DFT (PBEsol) gives a P dopant on a Se site (4-fold site) in CsCeCdSe₃ in Cmcm, orthorhombic (1 of 18 replaced) a length of lattice vector a of 4.348 angstrom, a lattice constant b of 15.73 angstrom, a lattice constant c of 11.18 angstrom, a mean distance between the dopant and its 4 nearest neighbours of 2.697 angstrom and a lattice volume change on a per-atom basis of -1.339 %.
r2SCAN meta-GGA gives a Ta dopant on a vanadium site in tetragonal ZnV₂O₄ (1 of 8 replaced) (remark: not the ground state) a length of lattice vector a of 5.960 angstrom, a lattice constant c of 8.542 angstrom, a mean distance between the dopant and its 6 nearest neighbours of 2.003 angstrom and a lattice volume change on a per-atom basis of 3.261 %.
r²SCAN+rVV10 predicts that In2B2Sb3As in Cm has a length of lattice vector a of 6.953 angstrom, a lattice constant b of 4.018 angstrom, a lattice constant c of 13.90 angstrom, a crystallographic density D_x of 5.911 g/cc, a ⟨d_NN⟩ of 2.362 angstrom and a mean In–neighbor distance (4 nearest neighbors) of 2.682 angstrom.
r²SCAN+rVV10 gives a Cr dopant on a Mo site (site 2 of 3) in TiMo₃S₂Se₆ in P3m1, trigonal (1 of 12 replaced) a length of lattice vector a of 3.305 angstrom, a lattice constant c of 25.65 angstrom, a mean distance between the dopant and its 6 nearest neighbours of 2.453 angstrom and a lattice volume change on a per-atom basis of -0.450 %.
r2SCAN meta-GGA gives a S dopant on a Te site (next to 1 Bi and 5 Sn) in Sn₄BiTe₅ in I4/m, tetragonal (1 of 15 replaced) a length of lattice vector a of 10.11 angstrom, a lattice constant c of 6.362 angstrom, a mean distance between the dopant and its 6 nearest neighbours of 3.040 angstrom and a lattice volume change on a per-atom basis of -0.330 %.
r2SCAN meta-GGA predicts that a Sn dopant on a Bi site in BiInMn₂O₆ in R3, rhombohedral (1 of 4 replaced) has a length of lattice vector a of 5.398 angstrom, a lattice constant c of 13.99 angstrom, a mean distance between the dopant and its 6 nearest neighbours of 2.121 angstrom and a lattice volume change on a per-atom basis of 0.195 %.
r2SCAN meta-GGA predicts that CaFe₄Al₈ in I4/mmm, tetragonal has a length of lattice vector a of 8.757 angstrom and a lattice constant c of 5.028 angstrom. In experiments on CaFe4Al8 (I4/mmm), a = 8.85, c = 4.89 Å (ThMn12 type, X-ray diffraction).
r2SCAN meta-GGA predicts that a N dopant on an O site in Ba₂LaRhO₆ in Fm3̄m, cubic (1 of 18 replaced) has a length of lattice vector a of 8.578 angstrom, an average distance from the dopant site to its nearest neighbor of 1.811 angstrom and a lattice volume change on a per-atom basis of 0.767 %.
DFT (PBEsol) predicts that CrPt₄PdP in P4/mmm, tetragonal has a length of lattice vector a of 3.892 angstrom and a lattice constant c of 6.789 angstrom.
DFT (PBEsol) predicts that MgZrCo in Cmcm, orthorhombic has a length of lattice vector a of 3.163 angstrom, a lattice constant b of 17.25 angstrom and a lattice constant c of 3.965 angstrom.
r2SCAN meta-GGA predicts that Sr₂MgAu₃Al₄ in C222, orthorhombic has a length of lattice vector a of 6.288 angstrom, a lattice constant b of 6.295 angstrom and a lattice constant c of 11.01 angstrom.
r2SCAN meta-GGA predicts that Au₄CuInSn₆ in R3, rhombohedral has a length of lattice vector a of 7.662 angstrom and a lattice constant c of 16.45 angstrom.